DFT results

When Cs4Ag2AsP (Amm2) is calculated with PBEsol, the calculated energy band gap is 0.9 eV.
We ran HSE06 on U2Nb (No. 139) and found that its calculated energy band gap is 0.0 eV.
We ran HSE06 on LiNbIrAl (P-42m) (+0.8% biaxial strain in the (100) plane) and found that its calculated energy band gap is 0.0 eV.
We ran HSEsol on YAgTeSe (No. 10) and found that its calculated energy band gap is 1.2 eV.
When AlB2N2P (No. 156) (at 6 GPa) is calculated with HSE06, the calculated energy band gap is 0.8 eV.
We ran HISS+SOC on ordered SnS0.5Se0.5 (No. 160) (on the lattice of Ge2SSe) and found that its calculated energy band gap is 0.0 eV.
When Rb2KNb3O9 (No. 156) is calculated with HSE06, the calculated energy band gap is 4.1 eV.
When Fe4Co2PdNi3 (No. 38) is calculated with BEEF-vdW, the calculated energy band gap is 0.0 eV.
We ran B1WC on SrAg2Se2 (C2/c) (on the lattice of SrAg2Te2) and found that its calculated energy band gap is 1.2 eV.
We ran SCAN0 on Mg6SSeTe4 (No. 156) (+3.38% shear strain between [0001] and [11-20]) and found that its calculated energy band gap is 3.6 eV.
We ran r2SCAN on Co2PtPd (No. 47) (on the lattice of Co2PtCu) and found that its calculated energy band gap is 0.0 eV.
When AgAl2S4 (P-42m) (+1.5% biaxial strain in the (001) plane, other dimensions held) is calculated with r2SCAN, the calculated energy band gap is 0.0 eV.